DFT results

non-crystalline ZrSiO$_{4}$, one He atom, at one cell's bottleneck, in a ring of 5 Zr, 4 Si and 9 O atoms, centred 2.05 Å from the nearest atom of the undisturbed glass, closest contact He to O 2.22 Å by r2SCAN+rVV10 (remark: a learned potential made the glass) -> jump distance 5.1 Å, largest shift in position of a glass atom from before to after the hop 0.1 Å, ΔE‡ for that one hop from the shallower to the deeper site (coarser settings) 0.38 eV, activation energy for that single hop out of the deeper well (coarser computational settings) 0.44 eV
N on O's site with added H near the interface of amorphous SiO$_{2}$ on amorphous InGaZnO$_{4}$ (model 2), 1.5 Å into the amorphous InGaZnO4 from interface 1 by r²SCAN (remark: one site in one model; the passivant doesn't stay bonded at the defect; includes a wider rearrangement of the stack; an unsure charge correction; its depth differs with its charge; not checked against measurements) -> dissociation energy for release of a free H atom, defect charge q = +2 in both initial and final states 3.91 eV